Calculated properties

Within rSCAN, LiInFe4O8 (F-43m) (remark: not the ground state) is found to have a calculated energy band gap of 0.37 eV.
As measured, unstrained SrTiO3 (perovskite, Pm-3m) has a band gap of 3.1 eV (indirect). Within B3LYP, SrTiO3 (strontium titanate) (Amm2) (ε_[001] = +3%, uniaxial) is found to have a calculated energy band gap of 4.08 eV.
Within SevenNet-0 (machine-learned potential), NiMo2 (P-3m1) (remark: without LO-TO splitting) is found to have a highest optical phonon frequency at Γ of 202 cm-1.
Within PBE+D3(BJ), PbZnSiS4 (R3m) (-1% biaxial strain in the (0001) plane) is found to have a lattice parameter along the a axis of 3.511 angstrom, a cell parameter along the c axis of 42.96 angstrom, a calculated density of 4.659 g/cm^3, a ⟨dNN⟩ of 2.407 angstrom, a d_min(Zn–first shell) of 2.229 angstrom and a longest Zn–neighbour distance in the first coordination sphere of 2.452 angstrom.
Within PBE, Ba2ZrMnO6 (P4/mmm) is found to have a mean atomic volume of 13.9 Å³ per atom.
MoSeTe (C2/m) was studied in SevenNet-0 (machine-learned potential) (remark: doubtful: it includes the strain energy of another functional's geometry), where its relative energy vs. Pm ordering equals 19.44 meV per atom.
Within HSE06@PBE, BaCaHf2O6 (Pm) is found to have a calculated min. direct gap of 5.686 eV.
Ca2SnPBr3 (P4/mmm) (ε_[100] = +1.5%, uniaxial) was studied in SevenNet-l3i5 (machine-learned potential), where its elastic strain energy equals 1.318 meV per atom and its applied uniaxial stress (σ > 0 for tension) equals 0.926 GPa.